DFT-r2SCAN predicts that the (0001) surface of Ta4Mo3 (R-3m) (19.6 Å film) has a mean density of states in a window of roughly ±0.2 eV centred on EF of 0.773 states/eV per atom.

rVV10 gives MnS2 (P-3m1) a mean density of states in a window of roughly ±0.2 eV centred on EF of 0.359 states/eV per atom, an average Fermi velocity of 2.204 10⁵ m/s, a near-EF spin polarization of -43.30 %, a highest spin moment of any atom of 2.850 Bohr magnetons, a MAE per atom (> 0 for easy axis) of -0.034 meV per atom and a K_MCA (> 0 for an easy axis) of -0.306 MJ/m³. Experiment gives MnS2 (Pa-3) an ordered moment of 5 μB (for Mn, 4.2 K).

DFT-HSE06 gives a (001) film of CrAl2 (about 12 Å thick, with Mg for the outermost Al) a mean density of states in a window of roughly ±0.2 eV centred on EF of 0.387 states/eV per atom, a near-EF spin polarization of -17.62 % and a highest spin moment of any atom of 3.664 Bohr magnetons.

HSEsol gives a (110)-oriented surface of Ta-Mo-Pd compound Ta₂MoPd (P4/mmm) (11.4 Å thick film) (remark: doubtful) a mean density of states in a window of roughly ±0.2 eV centred on EF of 0.546 states/eV per atom.

DFT-r2SCAN predicts that the (10-10) surface of ZrTi5 (P-62m) (17.7 Å film) has a mean density of states in a window of roughly ±0.2 eV centred on EF of 1.115 states/eV per atom.

DFT-r2SCAN gives the (001) surface of FePd5Cu6 (Immm) (17.2 Å film) a mean density of states in a window of roughly ±0.2 eV centred on EF of 0.528 states/eV per atom, a near-EF spin polarization of -37.13 % and a highest spin moment of any atom of 3.396 Bohr magnetons.

r2SCAN+SOC gives a (110)-oriented surface of Ru-Rh-Al compound Ru₄RhAl₅ (P4/m) (9.4 Å thick film) a mean density of states in a window of roughly ±0.2 eV centred on EF of 0.770 states/eV per atom.

DFT (LDA) predicts that the Ag-Cu compound Ag₄Cu (I4/m) has a mean density of states in a window of roughly ±0.2 eV centred on EF of 0.275 states/eV per atom.

DFT-r2SCAN gives a (0001)-oriented surface of Mn-Ni compound MnNi₃ (P6₃/mmc) (4.0 Å thick film) (remark: doubtful) a mean density of states in a window of roughly ±0.2 eV centred on EF of 0.791 states/eV per atom and a near-EF spin polarization of -40.43 %.

DFT (LDA) predicts that the (001) surface of Mg6Sn5Bi (Immm) (21.7 Å film) has a mean density of states in a window of roughly ±0.2 eV centred on EF of 0.464 states/eV per atom.

DFT-HSE06 gives a (100)-oriented surface of Sc-Ru-Fe compound Sc₄Ru₃Fe (I4/mmm) (8.9 Å thick film) a mean density of states in a window of roughly ±0.2 eV centred on EF of 0.435 states/eV per atom and a highest spin moment of any atom of 3.351 Bohr magnetons.

DFT-r2SCAN predicts that the (001) Tl₂WCl₄Br₂ surface (C2/m) (11.4 Å thick film) has a mean density of states in a window of roughly ±0.2 eV centred on EF of 1.214 states/eV per atom.

r2SCAN+SOC gives a (110)-oriented surface of Ba-Ca-Au compound BaCa₂Au₂ (Cmc2₁) (8.3 Å thick film) (remark: doubtful) a mean density of states in a window of roughly ±0.2 eV centred on EF of 0.759 states/eV per atom.

DFT-PBEsol gives the (111) uranium trisilicide surface (Pm3̄m) (11.5 Å thick film) a mean density of states in a window of roughly ±0.2 eV centred on EF of 1.085 states/eV per atom.

DFT (LDA) predicts that the (010) surface of Sc3Cu (Immm) (9.5 Å film) has a mean density of states in a window of roughly ±0.2 eV centred on EF of 1.896 states/eV per atom.

DFT-r2SCAN gives a (101̄0)-oriented surface of scandium indium nitride Sc₂InN (P6₃/mmc) (5.6 Å thick film) a mean density of states in a window of roughly ±0.2 eV centred on EF of 0.749 states/eV per atom.

DFT-r2SCAN predicts that a (112̄0)-oriented surface of platinum cobalt germanide PtCoGe (P3m1) (4.0 Å thick film) has a mean density of states in a window of roughly ±0.2 eV centred on EF of 0.405 states/eV per atom, a near-EF spin polarization of -12.43 % and a highest spin moment of any atom of 2.052 Bohr magnetons.

optPBE-vdW predicts that the (110) Sc₅GeTe₄ surface (I4/m) (12.9 Å thick film) has a mean density of states in a window of roughly ±0.2 eV centred on EF of 0.702 states/eV per atom.

DFT-PBEsol predicts that niobium gallium carbide (R3̄m) has a mean density of states in a window of roughly ±0.2 eV centred on EF of 0.437 states/eV per atom and an average Fermi velocity of 4.884 10⁵ m/s.

DFT-PBEsol gives a (112̄0)-oriented surface of Ca-La compound Ca₃La₂ (R3̄m) (7.5 Å thick film) a mean density of states in a window of roughly ±0.2 eV centred on EF of 1.506 states/eV per atom.

DFT-HSE06 predicts that the (100) surface of BaCaSb (P4/nmm) (7.4 Å film) has a mean density of states in a window of roughly ±0.2 eV centred on EF of 0.794 states/eV per atom.

DFT-PBEsol gives the (001) triclinic iridium ditelluride surface (P1̄) (8.5 Å thick film) a mean density of states in a window of roughly ±0.2 eV centred on EF of 0.679 states/eV per atom.

HSE06+D3(BJ) predicts that a two-dimensional crystal of tantalum palladium telluride TaPdTe₅ (Cmcm) (2-layer-thick film) has a mean density of states in a window of roughly ±0.2 eV centred on EF of 0.239 states/eV per atom.

HSEsol predicts that a thin film exposing the (100) face of Ca-Pd-In compound CaPd₄In₂ (thickness ≈ 12 Å, indices referred to the ordered cell, Ba substituted for the outermost Ca) has a mean density of states in a window of roughly ±0.2 eV centred on EF of 0.288 states/eV per atom.

DFT-r2SCAN predicts that the (110) surface of HfZrCSi (P4/mmm) (5.0 Å film) has a mean density of states in a window of roughly ±0.2 eV centred on EF of 0.202 states/eV per atom.

DFT-PBEsol gives the (100) surface of Sr2Pd (I4/mcm) (14.9 Å film) (remark: doubtful) a mean density of states in a window of roughly ±0.2 eV centred on EF of 0.490 states/eV per atom.

DFT-HSE06 gives a (001)-oriented surface of Ti-In compound Ti₈In (I4/mmm) (3.9 Å thick film) a mean density of states in a window of roughly ±0.2 eV centred on EF of 0.536 states/eV per atom.

DFT-r2SCAN predicts that the (100) titanium monosilicide surface (Cmmm) (12.6 Å thick film) (remark: doubtful) has a mean density of states in a window of roughly ±0.2 eV centred on EF of 0.555 states/eV per atom.

DFT-PBEsol predicts that the Sr-Pd-In compound SrPd₂In (P6₃/mmc) has a mean density of states in a window of roughly ±0.2 eV centred on EF of 0.474 states/eV per atom.

DFT-r2SCAN gives a (101̄0)-oriented surface of strontium nickel germanide SrNi₃Ge₂ (P6₃/mmc) (6.9 Å thick film) a mean density of states in a window of roughly ±0.2 eV centred on EF of 0.734 states/eV per atom.

HSE12 predicts that a (010)-oriented surface of V-Ni-Ga compound V₄NiGa (Cmmm) (12.4 Å thick film) has a mean density of states in a window of roughly ±0.2 eV centred on EF of 0.564 states/eV per atom.

rev-vdW-DF2 predicts that the (001) surface of TiAu2Zn2 (Cmcm) (6.5 Å film) has a mean density of states in a window of roughly ±0.2 eV centred on EF of 0.666 states/eV per atom.